orthorhombic (Pca2_1) ZrO2(001) ferroelectric capacitor with Mo(110) electrodes at zero bias, 8 cation planes thick, bcc Mo strained to fit the film, abrupt single-domain model, polarization counted from cubic fluorite, with 1 O added for each outermost cation at its top interface, polarized toward the top interface / PBEsol with a finer k-mesh on r²SCAN+rVV10 geometries (remark: the same calculation in HSE06 missed its lab check) / φBn at the interface where P points from the electrode into the film 1.17 eV / Schottky barrier for electrons ΦBn (P toward the contact) 1.19 eV / hole SBH at the interface on the tail side of the polarization vector 2.67 eV / hole Schottky barrier height with polarization pointing toward the interface 2.65 eV
metal-ferroelectric-metal stack of (001)-oriented Pca2_1 Hf0.5Zr0.5O2 and Si-terminated CoSi2(001) at zero bias, 8 cation planes thick, ordered alloy, fluorite-type CoSi2 strained to fit the film, abrupt single-domain model, polarization counted from cubic fluorite, with 1/2 O removed for each outermost cation at its top interface, polarized toward the top interface / TASK on r²SCAN+rVV10 geometries (remark: the same calculation in HSE06 missed its lab check; the electrode is strained by up to 5.1%) / φBn at the interface where P points from the electrode into the film 1.83 eV / Schottky barrier for electrons ΦBn (P toward the contact) 1.58 eV / hole SBH at the interface on the tail side of the polarization vector 3.49 eV / hole Schottky barrier height with polarization pointing toward the interface 3.74 eV
(0001)-oriented wurtzite-type Al0.67Sc0.33N between Ru(0001) electrodes at zero bias, 8 cation planes thick, ordered alloy with zigzag chains of the rarer cation, hcp Ru strained to fit the film, abrupt single-domain model, with 1/3 N removed for each outermost cation at its top interface, polarized away from the top interface / RPBE on r²SCAN+rVV10 geometries (remark: the same calculation in HSE06 missed its lab check) / φBn at the interface where P points from the electrode into the film 1.16 eV / Schottky barrier for electrons ΦBn (P toward the contact) 1.57 eV / hole SBH at the interface on the tail side of the polarization vector 1.82 eV / hole Schottky barrier height with polarization pointing toward the interface 1.42 eV
a shorted capacitor of polar (Pca21) Hf0.5Zr0.5O2 (001) between O-ended RuO2(100) electrodes, 8 cation planes thick, ordered alloy, rutile RuO2 strained to fit the film, abrupt single-domain model, polarization counted from cubic fluorite, with 1/2 O removed for each outermost cation at its top interface, polarized away from the top interface / spin-polarized r²SCAN+rVV10 on geometries relaxed without spin (remark: the same calculation in HSE06 missed its lab check; sensitive to spin) / φBn at the interface where P points from the electrode into the film 2.13 eV / Schottky barrier for electrons ΦBn (P toward the contact) 1.69 eV / hole SBH at the interface on the tail side of the polarization vector 2.47 eV / hole Schottky barrier height with polarization pointing toward the interface 2.90 eV